Computed values

[r2SCAN+rVV10] α-cristobalite SiO₂(101) with a single-silanol density of 4.9 nm⁻², band of the torsion of OH bonded to Si (one mode per cell) at the reacting site before the step Hf-O-H* + SiCl4 → Hf-O-SiCl3* + HCl (earlier: HfCl4 binds at O-H and loses Cl as HCl, then H2O replaces the grafted group's Cl with OH, releasing HCl (three times)), 1.6 nm² cell: contribution of the assigned motion to the band = 76 %